| Compound | Space group | Method | Result |
|---|---|---|---|
| MgInMoO4 | Imma | r2SCAN+U | largest magnetic moment from the spin density integrated over an atomic sphere 1.78 μ_B; energy of the lowest competing magnetic order relative to the lowest altermagnetic order -0.6 meV per magnetic atom |
| Li2EuSiSe4 | No. 121 | r2SCAN | largest magnetic moment from the spin density integrated over an atomic sphere 6.92 μ_B |